First-principles data

compound, space group, functional, result
KVOCl4, C2, r2SCAN+rVV10, mean Bader basin volume (K) 20.0 Å³; mean Bader basin volume (V) 7.6 Å³; mean Bader basin volume (O) 14.8 Å³; mean Bader basin volume (Cl) 28.8 Å³
(H3O)CdCl3, Pnma, r2SCAN+rVV10, "electrons per atom (filled shells, Cd 4d) 10; band centre from the valence band top (filled shells, Cd 4d) -6.47 eV; electrons per atom (filled shells, O 2p) 4.8; band centre from the valence band top (filled shells, O 2p) -6.98 eV; electrons per atom (filled shells, H 1s) 0.4; band centre from the valence band top (filled shells, H 1s) -8.31 eV"